Calculated properties

a free-standing (101) film of 6 cation layers cut from tetragonal (P42/nmc) HfO2 (indexed on a 3.6 × 3.6 × 5.2 Å cell, bare, doped with 2 Nd for Hf and 1 O vacancy per 45 Å² cell, dopants in the middle layers) was studied in PBEsol on r²SCAN+rVV10 geometries (remark: not checked against measurements; includes the doped film's leaving its phase), where its solution energy (taking up hexagonal Nd2O3 and giving off monoclinic HfO2) equals -0.638 eV per Nd and its magnitude of the change on doping in the vacuum-level step equals 0.41 eV.